Calculations on CrWMo2Pt8 (I4/mmm) with DFT (PBEsol) (remark: doubtful: the cell and its end members may not have kept one structure) yield an energy of mixing from WMoPt4 and CrMoPt4 in the P4/mmm structure of -9.173 meV/atom.